GaRhNiV (space group I-4m2) by DFT (r2SCAN) -> interband part of Im ε(ω) at a photon energy of 0.5 eV 54, interband part of Im ε(ω) at a photon energy of 0.75 eV 51, interband part of Im ε(ω) at a photon energy of 1 eV 37, interband part of Im ε(ω) at a photon energy of 1.25 eV 28, interband part of Im ε(ω) at a photon energy of 1.5 eV 22, interband part of Im ε(ω) at a photon energy of 2 eV 30